Computed values

CdPb3S4 (Pm-3m) by r2SCAN (remark: doubtful: the cell and its end members may not have kept one structure) => ΔE_mix vs. Fm-3m PbS and Fm-3m CdS 58.33 meV atom⁻¹